[PBEsol+D3(BJ)] chalcopyrite CuGaS2 (I-42d), Al substituting for Cu, 1 in 10 (remark: doubtful: it includes the strain energy of another functional's geometry): ΔE_sub = 1.7 eV